First-principles data

PBE+U run on NaYCr₂O₆ in No. 31 finished: average volume per atom = 10.7 A^3/atom
PBE+D3(BJ) run on ordered Mg₀.₅Cd₀.₅Cl₂ in No. 10 (remark: without LO-TO splitting) finished: highest optical phonon frequency at Γ = 300 cm⁻¹
MACE-MPA-0+D3(BJ) (machine-learned potential) run on ScAl3O6 in R3 finished: single-crystal elastic constant C44 = 112.5 GPa, Poisson's ratio νH in the Hill approximation = 0.267, longitudinal wave velocity of the polycrystalline aggregate = 9.612 km/s, transverse acoustic velocity vT in polycrystalline form = 5.416 km/s, Debye temperature (elastic) = 854.3 K
DFT-PBE run on TiFeH₂ in No. 65, biaxially strained by -2.4% in the (001) plane (remark: doubtful) finished: strain perpendicular to the (001) plane = 1.848 %
DFT-PBEsol run on NbCrCN in No. 156, biaxially strained by +3% in the (112̄0) plane, cell otherwise fixed finished: electronic density of states near the Fermi level (within about 0.2 eV) = 0.207 states/eV per atom, strain energy Es = 41.62 meV per atom, mean in-plane stress σ∥ (positive = tensile) = 22.17 GPa
DFT (LDA) run on ordered Al₀.₅In₀.₅N in No. 8, biaxially strained by -0.75% in the (001) plane finished: hole effective mass (harmonic mean over directions) = 0.410 mₑ
PET-OMat-S (machine-learned potential) run on RhAl3 in P-6m2 finished: average volume per atom = 15.5 A^3/atom
PET-OMat-S (machine-learned potential) run on Hf4ZnSn in C2/m, +3% biaxial strain in the (001) plane finished: strain energy Es = 18.12 meV per atom, mean in-plane stress σ∥ (positive = tensile) = 4.496 GPa
DFT-PBE run on InGa₂Al₃Sb₆ in No. 157 finished: Debye temperature (elastic) = 249.3 K
DFT-PBE run on Ba₂ZrRuO₆ in No. 65, in the Ba₂TiRuO₆ lattice (remark: doubtful) finished: maximum spin magnetic moment on a single atom = 0.705 μB
DFT-PBE run on Be2Ti3FeC in Fd-3m finished: maximum spin magnetic moment on a single atom = 0.590 μB
DFT-PBEsol run on In₂GaAlSb₄ in No. 156 finished: single-crystal elastic constant C44 = 18.92 GPa
r2SCAN+D3(BJ) run on Na2CuF4 in P21/c finished: maximum spin magnetic moment on a single atom = 0.759 μB
PET-OMAD-S (machine-learned potential) run on Sn2CGe in P-4m2, at 1.5 GPa finished: frequency of the lowest Γ-point optical mode (negative values denote imaginary frequencies) = 78.26 cm⁻¹
PET-OMAD-S (machine-learned potential) run on Li₄PdCdGa₂ in No. 160 finished: average volume per atom = 14.8 A^3/atom
DFT-PBEsol run on ordered Si₂.₅Ge₀.₅Sb₄ in No. 6, +3% uniaxial strain parallel to [100] finished: longest Sb–X distance (X = first-shell neighbor) = 2.727 angstrom, average Poisson strain = -0.836 %